[GGA-PBEsol] spinel Y2CdS4 (space group Fd-3m), +1% biaxial strain in the (001) plane (remark: doubtful): orientationally averaged electronic relative permittivity ε_r,∞ = 6.441, n_avg (long-wavelength limit, mean over directions) = 2.538